Computed values

When Ni₂Mo₃O₈ (nickel molybdenum oxide) in P6₃mc is calculated with PBEsol+DMFT, the largest lasting moment of a d shell in the paramagnet is 1.905 μB and the largest instantaneous moment of a d shell is 1.938 μB.
We ran r²SCAN on MgZr₄N₅ (magnesium zirconium nitride) in I4/m and found that its density is 6.486 g/cm³, its mean distance to the nearest neighbour is 2.253 Å, its lattice constant a is 7.197 Å, its lattice constant c is 4.539 Å and its mean distance from Zr to its 6 nearest neighbours is 2.279 Å.
We ran rev-vdW-DF2 on CdAt₂ in P3̄m1 and found that its lowest optical phonon at the zone centre (negative if imaginary) is 42.16 cm⁻¹.
When intermetallic La₉Ga₄ in I4/m is calculated with PBEsol, the formation energy is -0.39 eV per atom.
When Al substituting for Fe in Cs4FeO3 in P-1 (1 in 4) is calculated with HSE06, the lattice constant a is 7.086 Å, the lattice constant b is 7.211 Å, the lattice constant c is 10.21 Å, the mean distance from the doped site to its 3 nearest neighbours is 1.734 Å and the change in volume per atom is 2.396 %.
We ran HSE06 on neutral V_Mg (site 2 of 3) in intermetallic Mg₅Pt₃ in P1̄ (in the platinum-rich limit, using a cell of 32 atoms) (remark: doubtful: it includes the strain energy of another functional's geometry) and found that its formation energy is 0.89 eV.
We ran PBEsol on intermetallic TiAg₂ in P4/nmm and found that its calculated band gap is 0.00 eV.
When a thin film exposing the (110) face of platinum digermanide (ca. 11 Å thick, outermost platinum exchanged for iridium) is calculated with HSE06, the calculated band gap is 0.00 eV.